First-principles data

Task: estimate the r²SCAN+SOC result for a neutral missing lanthanum atom (v_La) (site 4 of 5) in tetragonal MgLa₁₂Al₃ (space group No. 123) (periodic cell with 32 atoms).
Answer: DOS within ~0.4 eV of EF 1.192 states/eV per atom

Task: estimate the HSE06 hybrid DFT result for calcium at the indium position (Ca_In) in Bi2Te3-type indium sesquitelluride (1 out of 14) (remark: doubtful: the cells may differ in a second way, such as a distortion that only some of them made, so their differences needn't come from the stated change).
Answer: DOS within ~0.4 eV of EF 0.318 states/eV per atom

Task: estimate the DFT (PBEsol) result for lead at the indium position (Pb_In) (site 1 of 2) in tetragonal YZnIn₆ (space group No. 123) (1 out of 24).
Answer: DOS within ~0.4 eV of EF 0.482 states/eV per atom

Q: What does rev-vdW-DF2 give for Pd substituting for Rh in NbRhNi4 (space group F-43m) (1 in 4)?
A: The DOS within ~0.4 eV of EF is 1.100 states/eV per atom.

Q: What does r2SCAN meta-GGA give for nickel at the ruthenium position (Ni_Ru) in orthorhombic Ta₂RuCo₅ (space group No. 65) (1 out of 4)?
A: The DOS within ~0.4 eV of EF is 0.885 states/eV per atom.

Task: estimate the HSE06 hybrid DFT result for orthorhombic Sc₂Ru₃In (space group No. 65).
Answer: DOS within ~0.4 eV of EF 0.584 states/eV per atom

Task: estimate the r²SCAN+rVV10 result for indium at the tin position (In_Sn) (6-fold site) in rhombohedral Sn₄SbP₂ (space group No. 166) (1 out of 16) (remark: doubtful).
Answer: DOS within ~0.4 eV of EF 0.346 states/eV per atom

Q: What does r2SCAN meta-GGA give for rhombohedral Au₃O₂ (space group No. 166)?
A: The DOS within ~0.4 eV of EF is 0.410 states/eV per atom.

Q: What does rVV10 give for lutetium at the hafnium position (Lu_Hf) (site 1 of 2) in trigonal Hf₂Ti₂S₅Se₃ (space group No. 156) (1 out of 8)?
A: The DOS within ~0.4 eV of EF is 0.267 states/eV per atom.

Task: estimate the r2SCAN meta-GGA result for lithium at the nickel position (Li_Ni) in rhombohedral NiCu₂Al₂ (space group No. 166) (1 out of 7).
Answer: DOS within ~0.4 eV of EF 0.498 states/eV per atom

Task: estimate the OFR2 result for monoclinic Ru₂Zn₁₁In (space group No. 5) (distant dopant pair).
Answer: DOS within ~0.4 eV of EF 0.380 states/eV per atom

Task: estimate the DFT (PBEsol) result for niobium at the scandium position (Nb_Sc) in cubic Laves phase ScIr₂ (1 out of 8) (remark: doubtful: the average over energy may be far from the value at the Fermi level itself, and can even change the other way).
Answer: DOS within ~0.4 eV of EF 0.838 states/eV per atom